First-principles data

When monoclinic Bi2InO4F (C2/m) is calculated with a calculation of effective masses (r2SCAN on HSE06's structure, without spin-orbit coupling), the energy separation between the CBM and the opposite-spin conduction band edge is 0.00 eV, the vertical energy gap from the conduction band edge to the next band up is 1.09 eV, the minimum splitting between the top two valence bands near the VBM is 0.38 eV, the effective hole mass m_h* along the direction of smallest mass is 1.18 m_e, the largest principal effective mass of holes is 6.87 m_e and the magnitude of the exchange splitting of the valence band edge is 0.00 eV.

We ran r2SCAN+U on monoclinic La5V2O12 (C2) and found that its average volume per atom is 15.1 A^3/atom.

When Sb2TeSe5 (Cmcm) is calculated with r2SCAN+D4, the enthalpy of formation is -0.06 eV atom⁻¹.

When orthorhombic LiNiMnO4 (Imma) is calculated with Boltzmann equation in r2SCAN+U (remark: without scattering by spins), the lattice thermal conductivity anisotropy κ_max/κ_min at room temperature (r2SCAN+U) is 1.44, the smallest eigenvalue of the κ_lat tensor (r2SCAN+U, T = 300 K) is 16.45 W/(m K) and the orientation-averaged phonon thermal conductivity at room temperature from r²SCAN+U Boltzmann transport calculations is 20.34 W/(m K).

We ran G₀W₀@r2SCAN on orthorhombic Hg2ZnS3 (Cmc21) and found that its calculated difference between the direct and fundamental G0W0 band gaps without excitonic effects is 0.00 eV.

When Heusler Rh2CuSn is calculated with r2SCAN, the charge-current spin polarization P_j (majority spin positive) is 0.00 %, the lowest Drude plasma frequency in any crystal direction is 5.15 eV, the largest principal value of the plasma frequency tensor is 5.15 eV, the electron mean free path–resistivity product λρ_0 is 13.4 10⁻¹⁶ Ω m², the resistivity times electron mean free path along the axis where the product is smallest is 13.4 10⁻¹⁶ Ω m² and the ρλ figure of merit along the least favorable axis is 13.4 10⁻¹⁶ Ω m².

We ran r2SCAN+rVV10 on orthorhombic CaBi2 (Cmcm) and found that its shear modulus G is 21 GPa and its Young's modulus is 55 GPa.

When Hf2Pd (I4/mmm) is calculated with r2SCAN, the net magnetization is 0.00 Bohr magnetons per atom.

When orthorhombic Sc2TiO5 (Cmcm) is calculated with r2SCAN+U+rVV10, the enthalpy of formation is -3.69 eV atom⁻¹.

We ran r2SCAN on tetragonal In8Sn (I4/mmm) and found that its calculated band gap is 0.00 eV.

When orthorhombic SrPrCuSe3 (Pnma) is calculated with r2SCAN+rVV10, the average volume per atom is 25.6 A^3/atom.

We ran HSE06 on orthorhombic magnesium germanium nitride and found that its lattice thermal conductivity (LTC) along the highest-LTC direction, HSE06-BTE, 300 K is 69.51 W/(m K).